[r2SCAN] MgYNi2Ga2 (P-3m1), (10-10) surface, 10.8 Å film: near-Fermi-level density of states (DOS, window half-width ≈ 0.2 eV) = 0.637 states/eV per atom
[PBEsol+SOC] IrNi2AgO6 (R3): near-Fermi-level density of states (DOS, window half-width ≈ 0.4 eV) = 0.741 states/eV per atom, maximum site-projected spin moment = 0.656 μ_B, maximum magnitude of the site-projected orbital moment = 0.052 μ_B
[HSE06] In6Ag3Ba2 (P31m): near-Fermi-level density of states (DOS, window half-width ≈ 0.4 eV) = 0.421 states/eV per atom
[HSE06] Ta2Ti3C4 (C2/m), (001) facet, t_film = 13.0 Å: near-Fermi-level density of states (DOS, window half-width ≈ 0.2 eV) = 0.325 states/eV per atom
[EAM (force field)] Pt2Ag (P2/m): volume per atom = 15.1 Å³ per atom
[PBEsol] SrRuRhP2 (I-4m2), (100) surface, 5.9 Å film: surface energy γ = 1.62 J/m²
[TM] RhPt5Zn6 (P2/m), neutral Zn vacancy (next to 6 Pt, 2 Rh and 4 Zn), 24-atom cell: near-Fermi-level density of states (DOS, window half-width ≈ 0.4 eV) = 0.344 states/eV per atom
[HSE06] In2S3 (Imm2), (100) facet, t_film = 11.8 Å: ionization potential (IP) = 7.15 eV
[r2SCAN+SOC] Sn3Ir2 (C2/c): near-Fermi-level density of states (DOS, window half-width ≈ 0.2 eV) = 0.339 states/eV per atom
[r2SCAN] Cu2AgI4 (P-42m): a-axis lattice constant = 5.987 Å, unit-cell parameter c = 6.359 Å
[PET-OMat-S (machine-learned potential)] PtLaAs (P-6m2), (11-20) facet, t_film = 10.8 Å: surface energy γ = 1.07 J/m²
[r2SCAN] InGa2AlP4 (I-4), neutral In-on-Ga antisite (site 1 of 2), 40-atom cell: average outward movement of the atoms coordinating the defect site = 0.145 Å, largest displacement of a host atom = 0.146 Å
[AM05] InZn2La2 (P4/mbm): near-Fermi-level density of states (DOS, window half-width ≈ 0.2 eV) = 0.905 states/eV per atom
[PBEsol] Zr4NiP (P4/mcc): ΔH_f = -0.72 eV per atom
[PBEsol] Fe2Co2Al7 (C2/m), Ni substituting for Fe, 1 in 6: near-Fermi-level density of states (DOS, window half-width ≈ 0.4 eV) = 0.565 states/eV per atom, spin polarization ratio near the Fermi energy = -11.00 %, net magnetic moment of the simulation cell (spin only) = 4.445 μ_B, maximum site-projected spin moment = 1.109 μ_B
[r2SCAN] MgSiO3 post-perovskite (Cmcm), Ag(Mg), 1 out of 12: net magnetic moment of the simulation cell (spin only) = 1 μ_B, maximum site-projected spin moment = 0.441 μ_B